Task: estimate the DFT-LDA result for cubic SiSn (space group #225).
Answer: B0 74 GPa

Task: estimate the GGA-PBE result for trigonal RuCoNiSi6 (space group #156) (at p = 1.5 GPa).
Answer: cell volume per atom 14 Å³/atom

Task: estimate the GGA-PBE result for orthorhombic NaNbO3 (space group #33) (+3% (001) biaxial strain).
Answer: calculated energy gap 2.6 eV
In the lab, unstrained NaNbO3 (Pbcm) shows a band gap of 3.48 eV.

Task: estimate the GGA-PBEsol result for monoclinic Sn2GeSb (space group #8).
Answer: cell volume per atom 25 Å³/atom